Computed values

* Hf4O, (010) film, about 14 Å thick, with Ti for the outermost Hf: HSE12s calculated VBM–CBM gap 0.00 eV
* tetragonal titanium telluride (Ti₂Te) [I4/mmm, No. 139], (101) facet, 13.0 Å film: r2SCAN+SOC electronic DOS in a window of about ±0.2 eV centered on the Fermi energy 1.188 states/eV per atom
* monoclinic yttrium scandium indium nitride (Y₃Sc₂InN₆) [C2/m, No. 12]: PET-OMat-S (machine-learned potential) softest optical mode frequency at q = 0 (negative if unstable) 25.14 cm^-1
* Zr8Rh [I4/mmm]: r2SCAN meta-GGA electronic DOS in a window of about ±0.4 eV centered on the Fermi energy 1.363 states/eV per atom
* rhombohedral silver indium sulfide (AgInS₂) [R3m, No. 160]: TM calculated largest E_g near the Fermi energy 0.711 eV, calculated ε(lowest unoccupied) − ε(highest occupied) 0.711 eV [experiment: AgInS2 (tetragonal chalcopyrite-type): band gap = 1.87 eV]
* Hf3Zr6N [Cmc21]: r2SCAN+SOC electronic DOS in a window of about ±0.4 eV centered on the Fermi energy 0.738 states/eV per atom
* tetragonal AsIn₇Sb₆ [I4̄m2, No. 119], neutral indium monovacancy (VIn) (site 2 of 4), 28-atom cell: r2SCAN meta-GGA average outward breathing displacement of the defect's nearest neighbours -0.348 Å, largest displacement of a host atom 0.370 Å
* rhombohedral yttrium aluminum oxide (Y₃AlO₆) [R3̄, No. 148], neutral oxygen monovacancy (VO) (next to 1 Al), 40-atom cell: r2SCAN meta-GGA largest displacement of a host atom 0.040 Å
* vanadium selenide (VSe₂), iodine on the selenium site (I_Se) in a sheet, 1 in 24: DFT (PBEsol) a 3.281 Å, vertical distance between the top and bottom atoms 3.531 Å, mean distance between the dopant and its 3 nearest neighbours 2.708 Å, relative variation of the area per atom 0.513 %
* orthorhombic Ti-V compound TiV₅ [Cmmm, No. 65], (100) facet, 4.3 Å film: DFT-LDA electron work function 3.99 eV
* tetragonal Ti-Ru-Ni-Al compound Ti₂Ru₃Ni₂Al₃ [P4mm, No. 99], (110) facet, 8.5 Å film: HISS calculated VBM–CBM gap 0.00 eV
* monoclinic GeSiTi [P2/c, No. 13]: r2SCAN meta-GGA formation energy per atom -0.44 eV atom⁻¹
* Mg9In2Al [P4/mmm], neutral Al-on-In antisite, 48-atom cell, from the pure elements: DFT-LDA (remark: doubtful: it includes the strain energy of another functional's geometry) defect formation energy 0.52 eV
* orthorhombic V-W-Mo compound V₃W₃Mo₂ [Immm, No. 71]: PET-OMAD-S (machine-learned potential) formation energy per atom -0.09 eV atom⁻¹
* Mn-Ga-Al compound Mn₃Ga₂Al₂, (100) surface slab, about 8 Å thick (on the ordered crystal's own axes), with Sn for the outermost Al: DFT-LDA electron work function 4.73 eV
* monoclinic In₂STe₂ [Cm, No. 8]: HSE06 hybrid DFT a 7.551 Å, length of lattice vector b 12.75 Å, cell length c 4.397 Å